Simulation summary

Hf5Te4Se4 (C2/m)
functional: DFT (r2SCAN)
average distance between Te and its 3 nearest neighbours: 2.852 Å
average distance between Se and its 3 nearest neighbours: 2.720 Å

TaSn2S3Te3 (Cm)
functional: r2SCAN+D3(BJ)
average distance between Te and its 3 nearest neighbours: 2.895 Å

PtPd3Te8 (C2/m)
functional: r2SCAN+D3(BJ)
average distance between Te and its 3 nearest neighbours: 2.708 Å

Hf2Te3Se5 (Pm)
functional: DFT (r2SCAN)
average distance between Te and its 3 nearest neighbours: 2.886 Å
average distance between Se and its 3 nearest neighbours: 2.724 Å

HfZr2S2Te4 (Cm)
functional: r2SCAN+D3(BJ)
average distance between Te and its 3 nearest neighbours: 2.898 Å

Hf2PtSe4TeS (Cm)
functional: HSE06+D3
average distance between Te and its 3 nearest neighbours: 2.823 Å
average distance between S and its 3 nearest neighbours: 2.547 Å

Pt2PdTe4Se2 (Cm)
functional: r2SCAN+D3(BJ)
average distance between Te and its 3 nearest neighbours: 2.672 Å
average distance between Se and its 3 nearest neighbours: 2.593 Å

Al2TeSeS3 (Cm)
functional: r2SCAN+D3(BJ)
average distance between Te and its 3 nearest neighbours: 2.638 Å
average distance between Se and its 3 nearest neighbours: 2.517 Å

Hf2PtSe4Te2 (Cm)
functional: HSE06+D3
average distance between Te and its 3 nearest neighbours: 2.854 Å

ordered MoS0.5Te1.25Se0.25 (Pm)
functional: r2SCAN+rVV10
average distance between Te and its 3 nearest neighbours: 2.719 Å
average distance between Se and its 3 nearest neighbours: 2.534 Å

WHfTeS3 (Cm)
functional: r2SCAN+rVV10
average distance between Te and its 3 nearest neighbours: 2.833 Å
average distance between S and its 3 nearest neighbours: 2.471 Å

Al2Ga6TeS5Se2 (Cm)
functional: rev-vdW-DF2
average distance between Te and its 3 nearest neighbours: 2.615 Å
average distance between S and its 3 nearest neighbours: 2.379 Å